Simulation summary

4H-SiC (P63mc), Be on Si's site next to Sc on Si's site, 4H polytype, charge -2, spin 1/2, on the hexagonal site of Si and the quasi-cubic site of Si, about Cs symmetry, nucleus: C with 4 Si at 1.86 to 1.91 Å, 2.81 Å from the atom with the most spin, mean of 2 alike; r2SCAN on HSE06 geometries; Voronoi spin population of the atom 0.044 electrons
*CH$_3$N(CH$_2$)CHCH → *CH$_3$N(CH)CHCH + *H on the Co/Si-terminated CoSi$_2$(110) facet; RPBE//rev-vdW-DF2 (remark: not checked against measurements); Δ$_r$E for separately adsorbed species -0.26 eV
the sublimation 1/2 La2(C5H4Me)4(OiPr)2(s) → LaC15H21O(g), molecular crystal, space group P21/c, 2 formula units per primitive cell, hypothetical packing copied from the Y analogue; r2SCAN-D4//rev-vdW-DF2 (remark: the same calculation in rev-vdW-DF2 missed its lab check on differences between like compounds); magnitude of the static lattice energy (vibrations neglected) 184.5 kJ mol⁻¹; approximate solid-to-gas enthalpy change at 298 K (static energy change − 2RT) 179.6 kJ mol⁻¹
aqueous cleavage of the Si-N bond of Si(SiH3)3-NHSiH3 (a cluster model of silicon-rich nitride) by acid hydrolysis with H3O⁺, associative attack at 1 molar etchant, with 3 more water molecules included explicitly; r2SCAN-D4/SMD//B3LYP-D4 (remark: this method missed its lab check); reactant-complex free energy at 25 °C, referenced to the free reactants 26.3 kJ mol⁻¹; G$_{rel}$ of the intermediate (adduct, 25 °C, separated reactants as reference) 39.5 kJ mol⁻¹; Gibbs free energy of the product complex relative to the separated reactants at 25 °C -20.3 kJ mol⁻¹
2H-aluminum nitride, defect pair of Hf on the Al site and an Al-site vacancy, charge -1, spin 1/2, about C1 symmetry, nucleus: Al with 4 N at 1.88 to 1.90 Å, 4.6 Å from the atom with the most spin; r2SCAN on HSE06 geometries; ²⁷Al C$_Q$ 1.85 MHz; Voronoi spin population of the atom 0.004 electrons
one Ni adatom at the triangular-microfaceted B step of the Os(0001) surface; r2SCAN+rVV10 (remark: this method missed its lab check on metal adatoms); adsorption energy at the step foot, relative to the free atom (negative = bound) -4.802 eV
HfSiO4 (I41/amd), Mn on Hf's site, charge +2, spin 5/2, about Cs symmetry, nucleus: Si with 4 O at 1.60 to 1.64 Å, 3.51 Å from the atom with the most spin; r2SCAN on HSE06 geometries (remark: the isotropic part lacks core polarization); isotropic hyperfine constant a(²⁹Si) 9.15 MHz; anisotropic HF interaction constant b for ²⁹Si (defined by A∥ = a + 2b) 0.30 MHz
reaction Rh(C2H4)2(acac)* → Rh(C2H4)2* + acac* on Rh(211) precovered with 11.2 H per nm², 1.78 nm² cell, acac: acetylacetonate; harmonic transition-state theory on RPBE//rev-vdW-DF2 (remark: may be too fast, as any rise to the separated fragments isn't counted; the reactant is unbound in this method, so this means little); log10 of the forward rate constant in s⁻¹ at 200 °C 9.5; log10 of the forward rate constant in s⁻¹ at 300 °C 10.3; log10 of the forward rate constant in s⁻¹ at 400 °C 10.9
amorphous indium zinc oxide with an atomic In:Zn ratio of 2:1, In atom (bonded to 5 O at 2.08 to 2.28 Å), melt-quench model no. 3, without defects; LAK on r2SCAN geometries (remark: such values missed their lab check, which had only other elements; a learned potential made the glass); ¹¹⁵In nuclear quadrupole coupling constant (C_Q) 307 MHz
second TS for breaking the Si-Si bond of Si(OH)$_3$-Si(SiH$_3$)$_3$ (model cluster for silicon) by water in water, 3 further explicit waters, in pure water, associative path; at this point: Si-Si breaks and H transfer; ωB97M-V/SMD//B3LYP-D4; Si-Si WBO (bond to leaving group) 0.20; IAO-derived charge of the silicon center 1.88 e; leaving Si atom charge (IAO) -0.55 e
bare Mo(110), band of the symmetric Mo-C stretch of CH3 bonded to three Mo (mixed with the rock of CH3 bonded to three Mo; one mode per cell) at the reacting site before the step Me* → CH2* + H* (earlier: Me is adsorbed alone), 1.1 nm² cell; PBEsol (remark: such values missed their lab check in r2SCAN+rVV10); vibrational frequency in the harmonic approximation 396 cm^-1
reaction chd* → cyclo[CH2CHCHCHCHCH]* + H* on Ru(0001) precovered with 1.9 chd per nm², 1.59 nm² cell, chd: 1,3-cyclohexadiene; optB88-vdW//rev-vdW-DF2 (remark: the same calculation in rev-vdW-DF2 missed its lab check on clean surfaces' barriers; any barrier to entering the layer is left out); transition-state energy referenced to the vapour-phase reactant -1.75 eV